According to r²SCAN, Cd3PbSn2S6 (Pm, #6) (remark: doubtful: the cell and its end members may not have kept one structure) has an energy of mixing ΔE_mix (reference states: Pb2SnS3 and Cd2SnS3, both in space group Pmmn) of 4.203 meV per atom.
At the GGA-PBEsol level, Sc3WRu4 (P4/mmm, #123) shows a bulk modulus K of 183 GPa.
At the HSE level, Li2YBiTe4 (P2/m, #10) shows a computed lowest direct band-gap energy E_dir of 2.064 eV.
At the r²SCAN level, LaTiNiAs2 (I-4m2) (on the lattice of SrTiNiAs2) shows a mean distance to the closest neighbouring atom of 2.649 Å and a mean bond length between the La site and its 8 nearest neighbours of 3.293 Å.
According to r²SCAN, Ti3Pd5 (P4/mmm, #123) (-1.6% isotropic strain within the (110) plane) has a computed E_gap of 0.00 eV.
According to HSE, Nb2VRh (P4/mmm, #123) has a V/N of 15.5 Å3/atom.
According to GAM, ordered Cs0.5K1.5S (P-4m2, #115) has an enthalpy of formation of -0.88 eV per atom.
According to GGA-PBEsol, Cu2Ge3S2Se3 (R3m, #160) (at a pressure of 0.5 GPa) has an electronic density of states near the Fermi level (within about 0.2 eV) of 0.460 states/eV per atom.
At the HSE level, Na2MgZrSe4 (P2/m) (+0.5% biaxial strain in the (010) plane) shows a computed E_gap of 1.48 eV.
At the TM level, PdAgC2 (R-3m, #166) shows an enthalpy of formation of 1.67 eV per atom.
According to GFN1-xTB (tight binding), ordered In0.5Ga0.5P (R3m, #160) has a lowest optical-branch frequency at the BZ center (negative for an imaginary mode) of 39.80 cm⁻¹.
At the SevenNet-l3i5 (machine-learned potential) level, KNaLiAlH6 (F-43m) shows a V/N of 11.1 Å3/atom.